crystal	symmetry	system	method	remark	result	lab value
La2ScInO6	P21/c	substitutional Pb impurity at the In site, site fraction 1/4	GW (G0W0@HSE06)	doubtful	computed largest Eg near the Fermi energy 2.459 eV	-
Nb3HfV2GeSi2	Amm2	-	r2SCAN meta-GGA	-	average distance between V and its 12 nearest neighbours 2.843 Å	-
Mg2Sc3GaO8	Cm	substitutional N impurity at the O site (site 5 of 8), site fraction 1/16	HSE06 hybrid DFT	-	computed highest occupied to lowest unoccupied eigenvalue gap 2.413 eV; total magnetization of the cell 1 Bohr magnetons; largest atomic spin magnetic moment 0.547 Bohr magnetons	-
PdAg2GaF6	P-1	-	r2SCAN meta-GGA	doubtful: the average over energy may be far from the value at the Fermi level itself, and can even change the other way	electronic DOS in a window of about ±0.4 eV centered on the Fermi energy 0.271 states/eV per atom	-
vysotskite (PdS)	P42/m	substitutional Br impurity at the S site, site fraction 1/16	SCAN+rVV10	doubtful: it includes the strain energy of another functional's geometry	substitution energy E_sub 0.9 eV	-
YCu4	I4/mmm	-	HISS	-	computed Eg 0.0 eV	-
Ge2PtS2Te2	-	neutral Pt vacancy in a sheet, pure-element reservoirs, 35-atom supercell	DFT (PBEsol)	-	E_form 2.6 eV	-
C15 TiCo2	Fd-3m	substitutional Nb impurity at the Ti site, site fraction 1/8	r2SCAN meta-GGA	-	substitution energy E_sub 0.5 eV	-
IrNi2Sb6	P-31m	substitutional Co impurity at the Ni site, site fraction 1/6	PBEsol+DMFT	-	largest paramagnetic-state d-shell local moment at long times 0.110 Bohr magnetons; largest equal-time local magnetic moment of any d shell 1.317 Bohr magnetons	-
Fr2KAlCl6	Fm-3m	-	DFT (PBEsol)	-	V/N 30 Å3/atom	-
K3In2Br5	I4/mmm	neutral K vacancy (site 2 of 2), 30-atom simulation cell	r2SCAN meta-GGA	-	average outward relaxation of the first-neighbor shell around the defect 0.104 Å; maximum host-atom displacement 0.474 Å	-
La2PtCu3Al4	C222	-	r2SCAN meta-GGA	-	electronic DOS in a window of about ±0.4 eV centered on the Fermi energy 0.601 states/eV per atom	-
SrPtGa3	C2/c	substitutional Si impurity at the Ga site (5-fold site), site fraction 1/18	SG4	doubtful: it includes the strain energy of another functional's geometry	substitution energy E_sub -0.2 eV	-
Ni5Si	P-62m	-	r2SCAN meta-GGA	-	electronic DOS in a window of about ±0.4 eV centered on the Fermi energy 1.298 states/eV per atom	-
Pb4SSeTe2	Cm	(010) surface, 4.4 Å film	HSE06 hybrid DFT	-	computed Eg^dir 1.833 eV	-
Mg3Zn2In	P4/mmm	(110) surface plane, 4.6 Å thick film	LDA (VWN)	doubtful	electronic DOS in a window of about ±0.2 eV centered on the Fermi energy 0.570 states/eV per atom	-
Y3In3SeS5	Cm	-	DFT-LDA	-	computed Eg 0.6 eV	-
BaIr2As2	I4/mmm	-	HSEsol	-	electronic DOS in a window of about ±0.2 eV centered on the Fermi energy 0.438 states/eV per atom	-
In5P2As2Sb	Cm	(010) surface plane, 4.3 Å thick film	PBEsol+D3	-	VBM depth below vacuum 5.1 eV	-
Zr3Co2PdAl3	P-62m	(10-10) surface plane, 12.0 Å thick film	HSE06 hybrid DFT	-	computed Eg 0.0 eV	-
ScAlN2	P2/m	neutral H interstitial defect, 24-atom simulation cell	DFT-LDA	-	computed largest Eg near the Fermi energy 0.705 eV; computed highest occupied to lowest unoccupied eigenvalue gap 0.000 eV	-
CaPb2Te3	Immm	-	SevenNet-0 (machine-learned potential)	without LO-TO splitting	highest Γ-point phonon frequency 140 cm⁻¹	-
LaY2Ga6	R-3m	-	BEEF-vdW	-	electronic DOS in a window of about ±0.4 eV centered on the Fermi energy 0.494 states/eV per atom; E_mix (ref. LaGa2 and YGa2, both P6/mmm) 10.56 meV/atom	-
TaMo3C4	Pm-3m	-	RPA@r2SCAN	-	formation energy from the elements -0.1 eV per atom	-
CaCoSb2	P4/nmm	(100) surface plane, 8.5 Å thick film	vdW-DF	doubtful: it includes the strain energy of another functional's geometry	specific surface energy 0.6 J/m²	-
Zr2VN2	C2/m	-	PET-MAD-S 1.6 (machine-learned potential)	-	V/N 13 Å3/atom	-
TiV2N	P4/nmm	-	DFT (PBEsol)	without LO-TO splitting	highest Γ-point phonon frequency 638 cm⁻¹	-
WMoS2Se2	P2/m	two-dimensional (2D) nanosheet, 1 monolayer	rVV10	doubtful	VBM depth below vacuum 6.0 eV	-
rock-salt InAs	Fm-3m	(110) surface, 12.0 Å film	WC	-	computed Eg 0.0 eV	bulk InAs (zinc blende, F-43m): band gap 0.36 eV
BaSr3Pt4In8	Cm	-	r2SCAN meta-GGA	doubtful: it includes the strain energy of another functional's geometry	E_mix (ref. BaPtIn2 and SrPtIn2, both Cmcm) 5.031 meV/atom	-
Co4ZrNbGe4	Cmmm	-	PET-OMat-S (machine-learned potential)	-	K0 164 GPa	-
SnPt2SSe5	P3m1	neutral Se-on-Pt antisite (next to 6 Se), pure-element reservoirs, 36-atom supercell	DFT-LDA	doubtful: it includes the strain energy of another functional's geometry	E_form 1.5 eV	-